Computed values

ferroelectric orthorhombic HfO$_2$, complex formed by a Sc dopant on a Hf site and a vacant O site, charge +2, spin 1/2, on the O site with 3 Hf at a mean 2.10 Å, about C1 symmetry, nucleus: Hf with 7 O at 2.03 to 2.24 Å, 2.24 Å from the atom with the most spin by PBEsol on HSE06 geometries (remark: the electron may be partly the host's own; the isotropic part lacks core polarization) => isotropic component of the ¹⁷⁷Hf hyperfine tensor -12.4 MHz, axial part (A∥ − A$_{iso}$)/2 of the ¹⁷⁷Hf hyperfine tensor -0.34 MHz